r2SCAN+SOC gives anglesite (lead(II) sulfate) a valence spin splitting of 0.00 meV, a valence spin splitting coefficient α of 0.00 eV Å, a conduction spin splitting of 0.00 meV and a conduction spin splitting coefficient α of 0.00 eV Å.
r2SCAN+U gives MgMn$_2$O$_8$P$_2$ in No. 2 a quadrupole coupling size (Mn) of 46.9 MHz, a highest NQR line (Mn) of 13.7 MHz, a field gradient Vzz (P) of -1.09 ×10²¹ V/m² and a field gradient's asymmetry (P) of 0.82.